First-principles data

At the PBEsol+D3(BJ) level, Cu₄Zn₂Sn₂SeS₇ (Pm, no. 6) (remark: doubtful: it includes the strain energy of another functional's geometry) shows a mixing enthalpy with respect to Pmn21 Cu₂ZnSnS₄ and Pmn21 Cu₂ZnSnSe₄ of 2.611 meV per atom.
According to r2SCAN0, Cu₄Zn₂Sn₂Se₇S (P1, no. 1) has a mixing enthalpy with respect to Pmn21 Cu₂ZnSnS₄ and Pmn21 Cu₂ZnSnSe₄ of 3.493 meV per atom.